* MnFePtNi (space group Pmmm): MACE-MPA-0 (machine-learned potential) (remark: not the ground state) bulk modulus 183 GPa
* KNiPS$_{4}$ (space group P4$_{2}$/mnm), +2% isotropic strain within the (001) plane: PBEsol calculated smallest direct gap 0.895 eV
* yttrium monoaluminate (space group R-3c), +1% isotropic strain within the (0001) plane: PBEsol lattice constant a 5.309 Å, lattice constant c 12.53 Å, density 5.337 g/cm³, mean distance to the nearest neighbour 1.968 Å, shortest distance from Al to its first shell of neighbours 1.900 Å, longest distance from Al to its first shell of neighbours 1.900 Å [measured: unstrained YAlO3 (perovskite, Pnma): density = 5.35 g/cm³ (from unit-cell volume)]
* AuCu2Sn (space group Pmmn), +3.38% shear strain between [001] and [010]: r2SCAN mean distance to the nearest neighbour 2.690 Å, shortest distance from Sn to its first shell of neighbours 2.746 Å, longest distance from Sn to its first shell of neighbours 3.009 Å
* CoNi$_{3}$Si$_{2}$ (space group P2$_{1}$/m): PBEsol volume 10.5 Å³ per atom
* AgCuTl$_{2}$S$_{4}$ (space group I-4): MACE-MPA-0 (machine-learned potential) lowest optical phonon at the zone centre (negative if imaginary) 46.92 cm⁻¹
* Hf$_{4}$ZrS$_{2}$Se$_{8}$ (space group P-3m1), under an applied pressure of 6 GPa: PBE+D3(BJ) volume 21.0 Å³ per atom
* Tb$_{5}$Fe$_{6}$Pb$_{18}$ (space group F-43m): PBE volume 25.3 Å³ per atom
* TiMo$_{2}$NbS$_{8}$ (space group P3m1), +2% isotropic strain within the (0001) plane: GFN1-xTB (tight binding) volume 17.7 Å³ per atom
* rock-salt lanthanum monoarsenide (space group Fm-3m): PBEsol density 6.225 g/cm³, mean distance to the nearest neighbour 3.055 Å, lattice constant a 6.111 Å, mean distance from the As site to its 6 nearest neighbours 3.055 Å [measured: a = 6.13 Å (NaCl type (B1))]
* YSc$_{3}$InN$_{5}$ (space group R3m), under +1.5% shear between [1-100] and [0001]: PBEsol mean distance to the nearest neighbour 2.258 Å, shortest distance from In to its first shell of neighbours 2.275 Å, longest distance from In to its first shell of neighbours 2.346 Å
* simple cubic arsenic: r2SCAN density 6.276 g/cm³, mean distance to the nearest neighbour 2.706 Å, lattice constant a 2.706 Å, mean distance from the As site to its 6 nearest neighbours 2.706 Å [measured: As (grey, trigonal, R-3m): density = 5.73 g/cm³ (298 K)]
* Mn6GaSn (space group P-6m2): SevenNet-l3i5 (machine-learned potential) volume 13.9 Å³ per atom
* CaF2-type chromium(IV) oxide: LAK net moment 0.67 μB per atom [measured: CrO2 (rutile, P42/mnm): saturation moment per atom = 0.67 μB (0 K)]
* chromium(III) nitride (space group I4/mmm), +2.4% isotropic strain within the (100) plane: SCAN largest spin moment on one atom 2.595 μB [measured: unstrained CrN (phase not stated): ordered moment = 2.36 μB (for Cr, 4.2 K, low-temperature distorted phase, neutron diffraction)]
* Na$_{2}$MgSe$_{2}$ (space group Ibam): PBEsol lattice constant a 7.015 Å, lattice constant b 11.33 Å, lattice constant c 6.301 Å, density 3.026 g/cm³, mean distance to the nearest neighbour 2.684 Å, shortest distance from Se to its first shell of neighbours 2.567 Å
* SnSiGe$_{2}$ (space group R3m): PBEsol lattice constant a 4.121 Å, lattice constant c 20.27 Å, density 4.882 g/cm³, mean distance to the nearest neighbour 2.464 Å
* MnNiCl$_{4}$ (space group Cmmm), under +1.5% shear between [001] and [010]: PET-OMat-S (machine-learned potential) energy relative to the unstrained cell 0.305 meV/atom, shear stress 0.312 GPa
* WMo$_{2}$N$_{3}$ (space group Cm): LAK density of states within about 0.4 eV of the Fermi level 0.442 states/eV per atom
* Mn$_{9}$InGa$_{2}$ (space group P-62m), +1% isotropic strain within the (0001) plane: PBEsol (remark: doubtful) lattice constant a 4.550 Å, lattice constant c 8.024 Å, density 8.641 g/cm³, mean distance to the nearest neighbour 2.451 Å, shortest distance from In to its first shell of neighbours 2.627 Å, longest distance from In to its first shell of neighbours 2.653 Å
* Co$_{3}$NiSi$_{8}$ (space group I4/mmm), -1% isotropic strain within the (001) plane: PBE volume 12.9 Å³ per atom
* In$_{3}$AlO$_{6}$ (space group Cm): PBE volume 13.3 Å³ per atom
* BeZnSeTe (space group P3m1), under biaxial strain of +1.5% in the (0001) plane, other dimensions fixed: PBE lowest optical phonon at the zone centre (negative if imaginary) 59.60 cm⁻¹
* ScCu$_{3}$In$_{2}$O$_{6}$ (space group C2/m), uniaxially strained by +1% along [010]: PBEsol lattice constant a 11.61 Å, lattice constant b 3.307 Å, lattice constant c 9.471 Å, density 5.787 g/cm³, mean distance to the nearest neighbour 1.906 Å, shortest distance from O to its first shell of neighbours 1.817 Å